First-principles data

Compound  Case  Method  Remark  Shift of the vacuum level by the adsorbate (relative to the adsorbate-free surface) [eV]
fluorinated m-HfO$_2$($\bar{1}$11) at a coverage of 18.3 F atoms nm⁻²  intact adsorbed BF3, coverage 0.76 per nm²  r2SCAN on r2SCAN+rVV10 geometries  the surface is metastable, as it has a lower form; a bond of the surface opens  0.46
α-cristobalite SiO2(101) with 4.9 single silanols per nm²  adsorbed product of the step Co(CO)3(NO) → Co(CO)2(NO)* + CO, coverage 0.61 per nm²  r2SCAN on r2SCAN+rVV10 geometries  the product may have lower forms  0.19